DFT results

crystal & space group & system & method & remark & calculated energy gap [eV] & observed \\
\hline
tetragonal lead monoxide & - & uniaxial strain ε = +1.6% along [100] & rVV10 & - & 1.2 & unstrained PbO (tetragonal, P4/nmm): band gap 1.9 eV (indirect) \\
LaY$_{2}$Ga & Pmm2 & - & hybrid DFT (HSE06) & - & 0.0 & - \\
beta-Ga2Se3 & Cc & +1.6% biaxial strain in the (001) plane & hybrid DFT (HSE06) & - & 2.1 & unstrained Ga2Se3 (β, Cc): band gap 2.04 eV (77 K, indirect, electroabsorption) \\
SrPbSO$_{6}$ & P312 & constrained to the SrGeSO$_{6}$ lattice & DSH & - & 6.3 & - \\
Li3Ga & Fm-3m & -3.6% biaxial strain in the (110) plane, other dimensions held & hybrid DFT (HSE06) & - & 0.0 & - \\
Pd$_{3}$B & P6$_{3}$22 & - & hybrid DFT (HSE06) & - & 0.0 & Pd3B (Pnma): band gap 0 eV (metallic, no gap) \\
BaCa$_{2}$Pb$_{3}$S$_{6}$ & C2/m & - & B1WC & - & 2.4 & - \\
SrCuBi & I41md & - & HISS & doubtful & 0.3 & - \\
Mg$_{3}$AuZn$_{2}$ & P4/mmm & - & vdW-DF3-opt2 & - & 0.0 & - \\
BaMgOS & P6$_{3}$mc & - & DFT (PBEsol) & - & 3.2 & - \\
NbWTiC$_{3}$ & P3m1 & constrained to the NbWSiC$_{3}$ lattice & HISS+SOC & - & 0.0 & - \\
Cd$_{4}$Zn$_{2}$Se$_{2}$Te$_{3}$S & P1 & +2% biaxial (100) strain at constant perpendicular cell length & DD-r²SCANH & - & 1.7 & - \\